Relaxed structures from a DFT study of a Si dangling bond (backed by three O) near the interface of SiO2 on Si0.75Ge0.25(001) strained to Si

They can include metastable forms and reference structures, such as a clean host or a free molecule. Learned potentials proposed many of the starting structures, and made any amorphous part.

A reaction's end (Ge20H7O70Si113, net moment 1 μB), relaxed in r2SCAN:
210
Lattice="10.8886 0 0 0 10.8886 0 0.5327 0.1803 30.2467" pbc="T T T"
O 2.817 8.203 0.143
O 8.332 2.717 0.24
Si 4.408 4.133 0.64
Si 1.657 7.111 0.588
Si 3.939 9.324 0.62
Si 1.29 1.288 0.708
Si 9.149 9.116 0.741
Si 7.253 1.574 0.754
Si 9.448 3.786 0.828
Si 7.459 7.387 0.753
Si 2.812 5.426 1.844
Si 5.585 8.21 1.935
Si 2.833 0.045 1.966
Si 5.69 2.781 2.049
Si 8.329 5.532 1.961
Si 0.101 8.213 1.962
Si 8.294 10.86 2.09
Si 0.049 2.613 2.174
Si 4.222 1.412 3.319
Si 1.504 4.077 3.314
Si 4.208 6.784 3.255
Si 1.477 9.561 3.34
Si 7.009 4.159 3.394
Si 9.707 6.814 3.371
Si 6.856 9.557 3.402
Si 9.616 1.284 3.517
Si 2.881 2.767 4.705
Ge 5.539 5.453 4.739
Si 2.876 8.179 4.651
Si 8.302 8.194 4.705
Ge 5.514 0.03 4.784
Si 8.317 2.763 4.778
Ge 0.145 5.417 4.756
Ge 0.13 10.828 4.837
Ge 1.526 1.402 6.147
Ge 1.542 6.84 6.126
Ge 6.95 6.846 6.141
Si 4.161 9.507 6.137
Ge 6.936 1.416 6.173
Si 4.197 4.084 6.152
Si 9.669 4.066 6.178
Si 9.616 9.483 6.187
Si 5.553 2.762 7.547
Si 8.309 5.435 7.519
Si 2.875 5.452 7.538
Si 5.549 8.2 7.525
Si 11.01 8.158 7.529
Si 2.85 10.879 7.529
Si 8.299 10.891 7.543
Si 0.133 2.731 7.556
Si 4.191 1.385 8.87
Si 9.645 1.374 8.915
Si 1.52 4.074 8.893
Si 6.955 4.088 8.899
Si 4.211 6.835 8.908
Si 9.658 6.795 8.88
Si 1.484 9.519 8.886
Si 6.922 9.54 8.893
Si 8.301 8.166 10.219
Si 2.889 2.743 10.27
Si 8.306 2.75 10.292
Ge 5.578 5.443 10.29
Ge 11.009 5.407 10.272
Si 2.855 8.204 10.275
Ge 5.53 10.914 10.27
Ge 11.001 10.863 10.296
Si 9.602 9.475 11.646
Ge 1.54 1.375 11.68
Ge 6.898 1.418 11.704
Si 4.224 4.072 11.694
Si 9.662 4.066 11.706
Ge 1.519 6.795 11.676
Ge 6.983 6.835 11.698
Si 4.172 9.57 11.684
Si 10.94 8.105 13.011
Si 5.563 8.239 13
Si 8.231 10.825 12.988
Si 11.046 2.72 13.051
Si 2.916 5.435 13.071
Si 8.341 5.434 13.099
Si 2.864 10.907 13.136
Si 5.543 2.786 13.162
Si 9.616 1.288 14.253
Si 1.424 9.433 14.318
Si 1.561 4.059 14.414
Si 4.274 6.889 14.375
Si 6.888 9.528 14.432
Si 6.984 4.136 14.506
Si 9.652 6.8 14.506
Si 4.19 1.424 14.561
Si 10.902 10.75 15.594
Si 8.384 2.652 15.701
Si 2.809 8.161 15.703
Ge 11.096 5.41 15.826
Ge 5.775 5.74 15.846
Si 8.277 8.219 15.814
Ge 5.588 10.923 15.903
Si 3.031 2.974 15.95
O 1.076 0.888 16.309
Si 10.082 3.614 16.993
Si 4.213 4.605 17.088
Si 1.819 6.579 17.129
Si 3.962 9.623 17.088
Si 9.425 9.755 17.107
Si 7.309 1.164 17.151
Si 0.819 2.002 17.458
O 2.325 2.624 17.452
Ge 6.938 7.181 17.508
O 3.032 5.608 17.655
O 8.376 10.907 17.656
H 3.033 10.548 17.796
H 9.642 3.983 18.35
O 6.815 2.021 18.449
O 5.024 3.986 18.359
O 1.111 7.221 18.448
O 10.001 8.974 18.436
Si 5.332 8.569 18.606
O 0.34 1.204 18.784
Si 6.327 3.413 19.114
O 7.55 4.485 19.17
O 9.596 6.422 19.195
Si 10.639 7.676 19.183
Si 8.014 6.039 19.393
O 5.938 9.847 19.466
O 4.713 7.54 19.735
Si 10.927 1.214 20.367
O 5.853 3.102 20.61
O 9.333 1.143 20.708
O 11.046 8.127 20.683
O 0.662 2.576 20.939
O 4.659 0.78 21.036
O 7.758 6.355 20.981
Si 5.641 10.391 20.969
O 0.713 10.76 20.994
O 3.261 2.959 21.219
Si 4.533 7.656 21.346
Si 4.721 2.341 21.466
Si 10.946 9.424 21.644
O 7.044 10.86 21.595
O 1.58 4.937 21.653
O 3.01 7.253 21.712
Si 1.795 3.321 21.807
O 4.92 9.176 21.776
Si 8.599 0.238 21.851
O 9.367 9.703 21.903
O 5.487 6.631 22.139
Si 6.99 6.114 22.397
Si 2.323 6.055 22.555
O 6.998 4.552 22.847
O 5.207 2.548 22.999
O 0.804 9.148 23.046
O 8.75 0.987 23.267
O 1.594 2.782 23.319
O 3.477 5.24 23.344
O 7.597 6.979 23.625
O 1.337 6.663 23.672
Si 6.212 3.517 23.828
H 2.02 3.247 24.049
Si 0.621 8.013 24.186
O 9.958 7.69 24.361
Si 8.1 1.225 24.72
O 7.221 2.583 24.673
O 5.363 4.399 24.89
Si 3.93 5.132 24.883
Si 8.539 7.222 24.919
O 7.2 10.817 25.131
H 2.307 0.3 25.242
H 4.55 1.517 25.361
O 2.768 4.206 25.547
O 4.028 6.594 25.549
O 1.208 8.509 25.589
O 9.331 1.453 25.745
O 8.701 5.828 25.744
O 2.812 10.623 25.83
O 7.987 8.398 25.899
O 5.466 8.824 25.924
Si 6.892 9.575 26.138
O 0.756 2.709 26.377
Si 4.533 7.695 26.628
Si 2.072 9.414 26.614
Si 2.026 3.594 26.847
Si 10.152 2.26 26.872
O 9.35 3.634 27.213
Si 8.946 5.211 27.221
O 3.242 8.466 27.235
O 3.085 2.652 27.615
O 6.919 10.213 27.634
O 5.252 4.186 27.652
O 1.598 4.831 27.782
O 5.366 6.866 27.759
O 1.081 9.985 27.757
O 10.149 6.058 27.934
O 5.364 1.479 27.982
O 7.572 5.38 28.048
O 10.349 1.219 28.105
Si 4.551 2.846 28.26
Si 5.99 5.478 28.325
Si 6.149 0.257 28.712
Si 0.56 5.564 28.777
Si 11.026 10.792 28.791
O 9.919 9.773 29.41
O 1.369 6.763 29.501
O 5.106 10.211 29.529
H 7.71 7.334 29.565
O 7.224 0.951 29.694
O 10.92 4.475 29.841
O 4.423 3.139 29.85
O 5.748 5.398 29.934
H 2.35 2.432 29.989
O 0.979 0.36 30.088

A reaction's end (Ge20H7O70Si113, net moment 1 μB), relaxed in r2SCAN:
210
Lattice="10.8886 0 0 0 10.8886 0 0.5327 0.1803 30.2467" pbc="T T T"
H 1.472 2.434 0.028
Si 1.768 0.991 0.098
O 8.38 2.704 0.246
O 2.854 8.198 0.157
Si 4.387 4.109 0.626
Si 1.682 7.11 0.587
Si 7.286 1.57 0.741
Si 9.144 9.095 0.731
Si 3.998 9.29 0.663
Si 9.501 3.765 0.828
Si 7.474 7.356 0.762
Si 2.825 5.422 1.85
Si 0.107 8.207 1.945
Si 2.849 0.037 1.96
Si 5.702 2.771 2.021
Si 8.359 5.508 1.962
Si 5.621 8.171 1.972
Si 8.307 10.846 2.08
Si 0.055 2.668 2.255
Si 4.235 1.414 3.302
Si 1.529 4.095 3.342
Si 4.219 6.766 3.271
Si 1.471 9.565 3.319
Si 7.018 4.143 3.38
Si 9.722 6.81 3.367
Si 6.876 9.555 3.411
Si 9.635 1.264 3.507
Si 2.881 8.186 4.639
Si 2.904 2.765 4.708
Ge 5.557 5.436 4.741
Si 8.321 8.191 4.708
Ge 5.52 0.03 4.777
Si 8.328 2.752 4.766
Ge 0.158 5.433 4.774
Ge 0.141 10.818 4.839
Ge 1.539 1.398 6.14
Ge 6.963 6.839 6.136
Ge 1.555 6.856 6.135
Si 4.168 9.506 6.129
Ge 6.943 1.413 6.17
Si 4.213 4.077 6.16
Si 9.677 4.06 6.168
Si 9.628 9.479 6.192
Si 0.143 2.727 7.547
Si 8.318 5.429 7.515
Si 2.887 5.453 7.534
Si 5.558 8.195 7.515
Si 11.02 8.163 7.539
Si 2.859 10.876 7.525
Si 8.305 10.889 7.54
Si 5.564 2.757 7.553
Si 4.198 1.381 8.869
Si 9.653 1.373 8.909
Si 1.528 4.073 8.885
Si 6.965 4.086 8.898
Si 4.221 6.835 8.904
Si 9.666 6.791 8.877
Si 1.494 9.523 8.89
Si 6.928 9.536 8.886
Si 8.306 8.163 10.213
Si 2.893 2.741 10.265
Si 8.315 2.747 10.289
Ge 5.586 5.442 10.287
Ge 11.017 5.402 10.267
Si 2.865 8.202 10.272
Ge 5.537 10.908 10.265
Ge 11.008 10.866 10.295
Si 9.606 9.474 11.639
Ge 1.544 1.377 11.679
Ge 6.902 1.416 11.697
Si 4.23 4.07 11.689
Si 9.669 4.065 11.702
Ge 1.526 6.792 11.668
Ge 6.989 6.834 11.694
Si 4.177 9.569 11.681
Si 11.049 2.721 13.049
Si 10.946 8.103 13.001
Si 5.566 8.237 12.996
Si 8.233 10.823 12.981
Si 2.921 5.432 13.065
Si 8.346 5.432 13.093
Si 2.869 10.906 13.131
Si 5.547 2.783 13.156
Si 9.613 1.289 14.247
Si 1.427 9.431 14.308
Si 1.565 4.059 14.409
Si 4.276 6.887 14.369
Si 6.889 9.529 14.426
Si 6.986 4.135 14.499
Si 9.657 6.801 14.496
Si 4.193 1.422 14.557
Si 10.904 10.751 15.58
Si 8.382 2.651 15.699
Si 2.809 8.159 15.696
Ge 11.099 5.412 15.818
Ge 5.777 5.74 15.838
Si 8.282 8.22 15.801
Si 3.033 2.974 15.946
Ge 5.587 10.919 15.9
O 1.083 0.893 16.283
Si 10.084 3.617 16.98
Si 7.306 1.163 17.149
Si 4.214 4.605 17.081
Si 1.82 6.578 17.124
Si 3.961 9.614 17.085
Si 9.427 9.758 17.094
Si 0.816 2.001 17.436
O 2.324 2.62 17.446
Ge 6.947 7.18 17.494
O 8.376 10.906 17.648
O 3.035 5.61 17.65
H 3.034 10.538 17.796
O 5.025 3.984 18.349
H 9.656 3.984 18.342
O 1.111 7.22 18.442
O 10.001 8.972 18.418
O 6.809 2.012 18.451
Si 5.345 8.566 18.597
O 11.204 1.189 18.746
Si 6.328 3.412 19.106
O 7.556 4.478 19.146
O 9.596 6.425 19.195
Si 10.638 7.68 19.172
Si 8.014 6.033 19.378
O 5.939 9.862 19.44
O 4.763 7.539 19.749
Si 10.918 1.242 20.333
O 5.852 3.122 20.608
O 9.327 1.187 20.697
O 11.043 8.15 20.666
O 0.664 2.623 20.847
Si 5.635 10.425 20.933
O 4.64 0.805 20.991
O 7.741 6.335 20.965
O 0.7 10.793 20.974
O 3.251 2.989 21.198
Si 4.704 2.36 21.445
Si 4.559 7.687 21.354
O 1.588 4.988 21.574
Si 10.931 9.455 21.617
O 7.032 10.909 21.557
Si 1.773 3.369 21.746
O 3.029 7.296 21.699
Si 8.588 0.271 21.824
O 4.924 9.218 21.763
O 9.349 9.731 21.862
O 5.514 6.695 22.19
Si 7.006 6.119 22.399
Si 2.314 6.091 22.509
O 6.965 4.559 22.855
O 5.177 2.538 22.986
O 0.779 9.18 23.019
O 1.505 2.849 23.248
O 8.721 0.997 23.254
O 3.462 5.27 23.305
O 1.305 6.688 23.611
O 7.697 6.962 23.597
Si 6.175 3.512 23.819
H 1.949 3.255 24
Si 0.653 8.055 24.171
O 10.004 7.758 24.483
Si 8.071 1.224 24.707
O 7.17 2.568 24.669
Si 3.894 5.145 24.847
O 5.311 4.38 24.88
Si 8.572 7.22 24.933
O 7.173 10.806 25.117
O 2.709 4.241 25.493
O 4.03 6.601 25.524
O 1.374 8.554 25.507
H 3.55 10.658 25.464
O 9.299 1.465 25.724
O 8.723 5.822 25.752
O 7.933 8.367 25.894
O 5.414 8.857 25.943
Si 6.875 9.569 26.135
O 2.801 10.755 26.056
O 0.734 2.726 26.375
Si 4.527 7.668 26.639
Si 2.116 9.416 26.654
Si 2.018 3.603 26.808
Si 10.138 2.25 26.853
O 9.338 3.619 27.224
Si 8.965 5.202 27.231
O 3.237 8.403 27.284
O 3.116 2.676 27.528
O 6.935 10.208 27.626
O 5.312 4.136 27.657
O 5.389 6.828 27.733
O 1.039 9.923 27.743
O 1.628 4.83 27.776
O 10.175 6.045 27.936
O 5.355 1.443 27.994
O 10.324 1.178 28.059
O 7.599 5.386 28.067
Si 4.549 2.821 28.245
Si 6.013 5.448 28.322
Si 6.182 0.244 28.723
Si 0.593 5.559 28.774
Si 10.979 10.751 28.759
H 3.171 0.793 29.21
O 9.874 9.742 29.391
O 1.401 6.761 29.496
H 7.695 7.316 29.578
O 5.215 10.162 29.587
O 7.27 0.978 29.659
O 4.35 3.13 29.834
O 10.96 4.473 29.842
O 5.736 5.371 29.924
O 0.907 0.347 30.07

A reaction's end (Ge20H7O70Si113, net moment 1 μB), relaxed in r2SCAN:
210
Lattice="10.8886 0 0 0 10.8886 0 0.5327 0.1803 30.2467" pbc="T T T"
H 1.454 2.436 0.013
Si 1.728 0.991 0.112
O 8.363 2.698 0.246
O 2.839 8.196 0.157
Si 4.367 4.101 0.614
Si 1.67 7.104 0.584
Si 7.27 1.564 0.739
Si 9.12 9.086 0.734
Si 3.983 9.288 0.659
Si 9.482 3.76 0.832
Si 7.451 7.349 0.76
Si 2.811 5.418 1.845
Si 0.089 8.2 1.939
Si 2.831 0.033 1.958
Si 5.679 2.762 2.011
Si 8.337 5.503 1.961
Si 5.602 8.169 1.972
Si 8.289 10.84 2.08
Si 0.04 2.663 2.256
Si 4.215 1.411 3.3
Si 1.513 4.094 3.338
Si 4.201 6.763 3.268
Si 1.452 9.559 3.314
Si 6.994 4.138 3.373
Si 9.703 6.806 3.364
Si 6.858 9.552 3.411
Si 9.617 1.26 3.506
Si 2.863 8.183 4.636
Si 2.887 2.764 4.705
Ge 5.539 5.433 4.738
Si 8.304 8.188 4.706
Ge 5.501 0.028 4.775
Si 8.308 2.75 4.76
Ge 0.141 5.431 4.77
Ge 0.123 10.815 4.836
Ge 1.52 1.398 6.136
Ge 6.946 6.838 6.133
Ge 1.537 6.856 6.132
Si 4.149 9.505 6.126
Ge 6.924 1.413 6.167
Si 4.195 4.077 6.157
Si 9.658 4.059 6.162
Si 9.61 9.478 6.19
Si 11.013 2.728 7.542
Si 8.302 5.43 7.511
Si 2.869 5.455 7.531
Si 5.541 8.196 7.511
Si 11.003 8.164 7.536
Si 2.841 10.877 7.521
Si 8.288 10.89 7.536
Si 5.547 2.758 7.55
Si 4.18 1.383 8.865
Si 9.635 1.375 8.905
Si 1.51 4.075 8.88
Si 6.948 4.088 8.894
Si 4.204 6.837 8.9
Si 9.648 6.792 8.874
Si 1.476 9.525 8.886
Si 6.911 9.537 8.882
Si 8.29 8.166 10.209
Si 2.876 2.745 10.261
Si 8.299 2.751 10.284
Ge 5.571 5.445 10.283
Ge 11.001 5.406 10.263
Si 2.849 8.206 10.266
Ge 5.521 10.912 10.26
Ge 10.991 10.87 10.29
Si 9.589 9.479 11.634
Ge 1.527 1.381 11.675
Ge 6.887 1.421 11.692
Si 4.213 4.074 11.684
Si 9.652 4.069 11.697
Ge 1.51 6.798 11.662
Ge 6.972 6.839 11.69
Si 4.161 9.573 11.676
Si 11.033 2.727 13.044
Si 10.932 8.11 12.994
Si 5.551 8.244 12.991
Si 8.217 10.83 12.977
Si 2.907 5.439 13.059
Si 8.331 5.438 13.089
Si 2.854 10.912 13.126
Si 5.532 2.789 13.152
Si 9.597 1.296 14.242
Si 1.412 9.438 14.303
Si 1.549 4.067 14.401
Si 4.262 6.894 14.363
Si 6.873 9.537 14.422
Si 6.97 4.143 14.495
Si 9.644 6.809 14.489
Si 4.179 1.428 14.552
Si 10.892 10.762 15.574
Si 8.366 2.659 15.695
Si 2.796 8.166 15.689
Ge 11.085 5.422 15.81
Ge 5.766 5.752 15.834
Si 8.271 8.231 15.792
Si 3.022 2.985 15.935
Ge 5.571 10.925 15.901
O 1.072 0.904 16.274
Si 10.071 3.627 16.971
Si 7.29 1.171 17.148
Si 4.203 4.615 17.073
Si 1.808 6.586 17.116
Si 3.947 9.616 17.086
Si 9.415 9.77 17.086
Si 0.806 2.015 17.425
O 2.314 2.633 17.435
Ge 6.94 7.194 17.488
O 3.023 5.618 17.643
O 8.363 10.915 17.643
H 3.016 10.539 17.793
O 5.014 3.989 18.338
H 9.647 3.993 18.334
O 1.101 7.23 18.434
O 9.989 8.981 18.407
O 6.797 2.021 18.452
Si 5.343 8.58 18.598
O 11.194 1.211 18.737
Si 6.317 3.426 19.1
O 7.548 4.491 19.128
O 9.588 6.435 19.188
Si 10.629 7.692 19.164
Si 8.006 6.043 19.371
O 5.923 9.891 19.425
O 4.793 7.546 19.759
Si 10.912 1.271 20.325
O 5.843 3.154 20.605
O 9.322 1.222 20.689
O 11.035 8.17 20.654
O 0.663 2.653 20.834
Si 5.622 10.458 20.919
O 4.628 0.839 20.973
O 7.733 6.337 20.958
O 0.688 10.817 20.96
O 3.245 3.025 21.206
Si 4.697 2.388 21.443
Si 4.577 7.712 21.363
O 7.022 10.948 21.532
O 1.576 5.021 21.592
Si 10.917 9.478 21.599
Si 1.762 3.399 21.746
O 3.048 7.307 21.692
Si 8.577 0.298 21.807
O 4.921 9.251 21.751
O 9.333 9.755 21.835
O 5.537 6.743 22.222
Si 7.023 6.142 22.408
Si 2.328 6.117 22.516
O 6.965 4.586 22.874
O 5.178 2.562 22.981
O 0.759 9.207 23.002
O 8.71 1.013 23.241
O 1.479 2.871 23.243
O 3.472 5.279 23.303
O 1.355 6.741 23.636
O 7.762 6.983 23.581
Si 6.173 3.527 23.824
H 1.941 3.26 23.992
Si 0.688 8.109 24.179
O 10.059 7.766 24.538
Si 8.063 1.229 24.697
O 7.167 2.578 24.672
Si 3.89 5.155 24.848
O 5.303 4.383 24.892
Si 8.609 7.235 24.938
O 7.178 10.808 25.112
O 2.695 4.254 25.492
O 4.008 6.603 25.538
O 1.427 8.675 25.478
O 9.3 1.464 25.709
O 8.728 5.826 25.747
O 7.964 8.383 25.89
O 5.447 8.82 25.937
Si 6.88 9.566 26.123
O 2.854 10.787 26.065
O 0.737 2.709 26.375
H 3.027 0.662 26.624
Si 4.526 7.676 26.639
Si 2.144 9.474 26.679
Si 10.132 2.24 26.844
Si 2.016 3.595 26.798
O 9.338 3.612 27.216
Si 8.966 5.195 27.22
O 3.249 8.43 27.291
O 3.13 2.622 27.464
O 5.307 4.127 27.649
O 6.932 10.204 27.619
O 5.373 6.818 27.739
O 1.648 4.785 27.815
O 1.052 9.904 27.8
O 10.19 6.024 27.921
O 10.318 1.163 28.046
O 5.337 1.426 27.994
O 7.597 5.378 28.056
Si 4.547 2.815 28.232
Si 6.011 5.443 28.314
Si 6.177 0.229 28.718
Si 0.594 5.54 28.779
Si 10.958 10.742 28.773
H 3.117 0.778 29.212
O 9.844 9.738 29.394
O 1.398 6.748 29.492
H 7.67 7.313 29.575
O 5.202 10.156 29.582
O 7.257 0.974 29.654
O 4.311 3.134 29.811
O 10.943 4.467 29.85
O 5.735 5.351 29.917
O 0.857 0.361 30.096

A reaction's end (Ge20H7O70Si113, net moment 1 μB), relaxed in r2SCAN:
210
Lattice="10.8886 0 0 0 10.8886 0 0.5327 0.1803 30.2467" pbc="T T T"
O 2.815 8.205 0.086
O 8.327 2.712 0.218
Si 4.401 4.085 0.611
Si 1.675 7.101 0.579
Si 3.935 9.312 0.621
Si 1.299 1.315 0.72
Si 9.141 9.088 0.743
Si 7.26 1.579 0.781
Si 7.456 7.378 0.755
Si 9.424 3.78 0.854
Si 2.82 5.404 1.809
Si 2.832 0.038 1.947
Si 0.095 8.192 1.941
Si 5.577 8.206 1.921
Si 5.675 2.767 2.044
Si 8.313 5.523 1.962
Si 8.296 10.839 2.076
Si 0.039 2.612 2.172
Si 4.198 6.779 3.229
Si 4.208 1.404 3.308
Si 1.508 4.069 3.291
Si 1.47 9.547 3.314
Si 6.992 4.154 3.385
Si 9.695 6.81 3.358
Si 6.853 9.546 3.387
Si 9.602 1.276 3.506
Si 2.865 8.167 4.617
Si 2.872 2.761 4.68
Ge 0.133 5.404 4.73
Ge 5.519 5.449 4.721
Si 8.294 8.187 4.676
Si 8.298 2.756 4.751
Ge 0.118 10.813 4.812
Ge 5.501 10.903 4.762
Ge 1.514 1.396 6.121
Si 4.178 4.077 6.132
Ge 1.529 6.834 6.1
Ge 6.941 6.845 6.118
Si 4.143 9.492 6.11
Ge 6.921 1.41 6.15
Si 9.651 4.054 6.151
Si 9.599 9.473 6.162
Si 11 2.721 7.523
Si 5.532 2.755 7.517
Si 2.856 5.441 7.508
Si 8.292 5.423 7.486
Si 10.989 8.148 7.495
Si 5.529 8.191 7.494
Si 2.834 10.866 7.495
Si 8.281 10.88 7.511
Si 4.169 1.378 8.836
Si 9.634 6.79 8.845
Si 1.464 9.51 8.848
Si 9.622 1.368 8.88
Si 1.5 4.064 8.858
Si 6.938 4.08 8.863
Si 4.189 6.829 8.874
Si 6.904 9.531 8.859
Si 2.864 2.734 10.234
Ge 10.985 5.398 10.233
Si 2.834 8.198 10.236
Si 8.279 8.159 10.184
Ge 5.508 10.906 10.233
Si 8.284 2.743 10.254
Ge 5.554 5.431 10.253
Ge 10.976 10.853 10.257
Ge 1.512 1.367 11.644
Ge 1.496 6.791 11.635
Si 9.576 9.47 11.612
Si 4.144 9.566 11.646
Ge 6.875 1.414 11.668
Si 4.2 4.062 11.659
Si 9.636 4.061 11.668
Ge 6.957 6.829 11.661
Si 11.016 2.717 13.011
Si 2.892 5.428 13.028
Si 10.917 8.103 12.97
Si 5.534 8.235 12.959
Si 8.206 10.821 12.953
Si 5.514 2.777 13.127
Si 8.315 5.427 13.059
Si 2.838 10.9 13.098
Si 9.586 1.289 14.219
Si 4.244 6.887 14.332
Si 1.397 9.431 14.281
Si 1.533 4.057 14.367
Si 6.853 9.529 14.392
Si 4.162 1.415 14.527
Si 6.955 4.132 14.465
Si 9.625 6.801 14.458
Si 10.875 10.751 15.553
Si 8.346 2.648 15.669
Si 2.783 8.157 15.666
Ge 11.07 5.414 15.776
Ge 5.745 5.74 15.802
Si 8.248 8.222 15.762
Si 3.005 2.976 15.901
Ge 5.553 10.912 15.88
O 1.05 0.869 16.296
Si 10.052 3.623 16.936
Si 4.186 4.603 17.042
Si 7.275 1.159 17.123
Si 1.796 6.571 17.082
Si 3.93 9.602 17.075
Si 9.391 9.757 17.054
Si 0.788 2.022 17.4
O 2.297 2.634 17.409
Ge 6.91 7.19 17.456
O 3.009 5.606 17.625
O 8.347 10.904 17.631
H 3.003 10.523 17.792
O 4.993 3.975 18.316
H 9.641 3.983 18.307
O 6.782 2.005 18.439
O 1.093 7.214 18.41
O 9.976 8.975 18.383
Si 5.324 8.57 18.594
O 11.183 1.27 18.751
Si 6.303 3.417 19.065
O 7.533 4.481 19.104
Si 10.615 7.678 19.12
O 9.575 6.424 19.162
Si 7.987 6.04 19.313
O 5.903 9.883 19.435
O 4.786 7.55 19.786
Si 10.896 1.295 20.328
O 5.835 3.155 20.582
O 11.027 8.155 20.622
O 9.306 1.25 20.706
O 0.653 2.65 20.904
O 7.707 6.346 20.906
Si 5.602 10.468 20.914
O 0.659 10.82 20.938
O 4.6 0.845 20.983
O 3.244 3.055 21.231
Si 4.696 2.401 21.428
Si 4.585 7.722 21.384
Si 10.878 9.472 21.537
O 6.993 10.982 21.539
O 1.554 5.032 21.655
O 3.058 7.319 21.747
Si 8.557 0.293 21.787
Si 1.763 3.407 21.783
O 4.915 9.267 21.777
O 9.291 9.737 21.765
O 5.557 6.769 22.262
Si 7.05 6.156 22.368
Si 2.318 6.136 22.555
O 6.994 4.602 22.854
O 5.2 2.57 22.968
O 0.698 9.22 22.965
O 8.726 0.937 23.257
O 1.525 2.878 23.295
O 3.45 5.289 23.349
O 7.864 6.988 23.51
O 1.341 6.781 23.68
Si 6.209 3.534 23.793
H 1.961 3.33 24.023
Si 0.668 8.162 24.164
O 7.208 2.582 24.639
Si 8.087 1.223 24.698
O 10.07 7.87 24.673
O 5.343 4.386 24.871
Si 3.934 5.154 24.868
Si 8.612 7.242 24.916
O 7.157 10.834 25.158
O 1.499 8.836 25.394
O 4.092 6.63 25.517
O 2.758 4.272 25.57
O 9.331 1.436 25.71
O 8.748 5.833 25.709
O 7.827 8.33 25.845
O 5.333 8.987 26.053
H 4.097 10.426 26.141
Si 6.882 9.594 26.169
O 3.17 10.727 26.306
O 0.794 2.657 26.361
Si 4.557 7.655 26.67
H 3.151 0.723 26.757
Si 10.165 2.238 26.832
Si 2.059 3.547 26.835
Si 2.116 9.367 26.754
O 9.382 3.619 27.143
Si 9.013 5.199 27.181
O 3.204 8.326 27.306
O 3.184 2.51 27.432
O 5.32 4.14 27.596
O 5.446 6.828 27.726
O 1.094 10.051 27.738
O 6.994 10.187 27.668
O 10.268 6.01 27.836
O 5.386 1.399 27.9
O 1.685 4.684 27.895
O 7.641 5.361 28.013
O 10.333 1.208 28.072
Si 4.617 2.799 28.201
Si 6.061 5.424 28.309
Si 6.185 0.227 28.738
Si 0.608 5.515 28.795
Si 10.995 10.818 28.823
O 9.931 9.754 29.387
O 1.416 6.742 29.457
O 5.099 10.186 29.489
H 7.696 7.313 29.566
O 7.211 0.985 29.694
O 4.425 3.103 29.766
O 10.871 4.489 29.845
O 5.778 5.331 29.893
H 2.339 2.448 29.969
O 0.991 0.392 30.064
